Computed values

Task: estimate the N12 result for Ba₂GeO₂S₂ (space group #11).
Answer: computed bandgap 3.17 eV

Q: What does HSE06 give for the (0 0 1) surface of GaEu (space group #12) (5.2 Å film)?
A: The computed bandgap is 0.00 eV.

Task: estimate the HSE06 result for VGaO₄ (space group #63).
Answer: computed bandgap 4.88 eV

Q: What does LDA give for the (0 1 0) surface of Ni₃Pt₂Co (space group #8) (7.9 Å film)?
A: The computed bandgap is 0.00 eV.

Task: estimate the HISS result for CaB2SnO6 (space group R-3).
Answer: computed bandgap 7.21 eV

Q: What does r2SCAN give for Sn₂ZrHfS₈ (space group #12)?
A: The computed bandgap is 0.72 eV.

Q: What does HSEsol give for a (101̄1) slab of Pd₂Cr₂C (about 7 Å thick (on the ordered crystal's own axes), with Ti for the outermost Cr)?
A: The computed bandgap is 0.00 eV.

Task: estimate the SCAN+rVV10 result for Al₂Ni₂TaTiSi₂ (space group #25).
Answer: computed bandgap 0.00 eV

Task: estimate the BLYP result for Zn₂Ag₄Ca (space group #139).
Answer: computed bandgap 0.00 eV

Q: What does PBEsol give for a (101̄0) slab of Ga₆RhSr₂ (about 10 Å thick (on the ordered crystal's own axes))?
A: The computed bandgap is 0.00 eV.

Q: What does HISS give for the (11-20) surface of Mn4AlSnC2 (space group P-6m2) (5.9 Å film) (remark: not the ground state)?
A: The computed bandgap is 0.00 eV.

Q: What does r2SCAN+rVV10 give for the (112̄0) surface of Ga₂Ru₃V₃ (space group #160) (10.5 Å film)?
A: The computed bandgap is 0.00 eV.

Task: estimate the HISS result for CaAlAsO (space group P63mc).
Answer: computed bandgap 3.20 eV

Task: estimate the r2SCAN-L result for Zr₂MoHfSe₈ (space group #12).
Answer: computed bandgap 0.00 eV

Task: estimate the SG4 result for the (10-10) surface of ZrCu2Ga (space group P63/mmc) (3.6 Å film).
Answer: computed bandgap 0.00 eV

Q: What does HSE06 give for the (1 1 0) surface of Mn₂TaGe (space group #225) (8.3 Å film)?
A: The computed bandgap is 0.00 eV.